Simulation summary

- a-InGaZnO (In:Ga:Zn = 5:1:6), Zn atom (neighbours O at 1.95, 1.99, 2.02 and 2.04 Å; nearest metal Ga at 3.11 Å), defect-free quenched configuration #4: r2SCAN ΔSCF (remark: not checked against measurements; a learned potential made the glass) core-level Zn 2p binding-energy shift (relative to its element's mean in the defect-free film) -0.28 eV
- amorphous-phase InGaZnO4, Zn atom (neighbours O at 1.91, 1.98, 1.98 and 2.09 Å; nearest metal Zn at 2.98 Å; 2.79 Å from the defect) at interstitial H (charge +1; as a hydroxyl; nearest metals In at 2.4 Å, In at 2.7 Å, Zn at 2.8 Å, Ga at 2.8 Å and In at 2.9 Å): LAK ΔSCF on r2SCAN geometries (remark: not checked against measurements; a learned potential made the glass; without the cell's charged background, about 0.2 eV higher per unit of positive charge) core-level Zn 2p binding-energy shift (relative to its element's mean in the defect-free film) 0.16 eV